First-principles data

HSE06 gives a substitutional niobium impurity at the arsenic site in monoclinic As2Se3 (C2/m) (on the 4i site with 6 Se neighbours at a mean 2.68 Å) a minimum Nb–Se interatomic distance in charge state +2 of 2.39 angstrom, a magnitude of the Nb displacement from its lattice site for defect charge +2 of 0.01 angstrom, a minimum Nb–Se interatomic distance in charge state +1 of 2.53 angstrom, a magnitude of the Nb displacement from its lattice site for defect charge +1 of 0.10 angstrom, a minimum Nb–Se interatomic distance in charge state 0 of 2.63 angstrom and a magnitude of the Nb displacement from its lattice site for defect charge 0 of 0.18 angstrom.